We ran DFT-PBE on N substituting for C in a sheet of C (3.12% N) and found that its WF is 3.4 eV.
We ran DFT-PBEsol on a (100)-oriented surface of CrCuF4 (space group Cmmm) (13.5 Å thick layer) and found that its WF is 5.7 eV.
When a thin (100)-oriented layer of Al4Ti (~11 Å thick ({210} of the parent cubic lattice)) is calculated with AM05, the WF is 4.2 eV.
We ran DFT-PBEsol on a (100)-oriented surface of Ti5ZrN6 (space group C2/m) (12.8 Å thick layer) and found that its WF is 3.1 eV.
We ran DFT-PBE on a (001)-oriented surface of rutile vanadium dioxide (7.1 Å thick layer) and found that its WF is 4.8 eV. As measured, VO2 (P21/c) has a work function of 4.81 eV.
We ran DFT (r2SCAN) on the (11-20) surface of BiInAsSb (space group R3m) (6.2 Å film) and found that its WF is 4.2 eV.
When a thin (001)-oriented layer of LaC2 (lanthanum dicarbide) (t ≈ 13 Å, outermost C atoms replaced with I) is calculated with DFT-PBE, the WF is 2.8 eV.
We ran DFT-PBE on the (110) surface of LaAu (space group Pm-3m) (10.5 Å film) and found that its WF is 2.2 eV.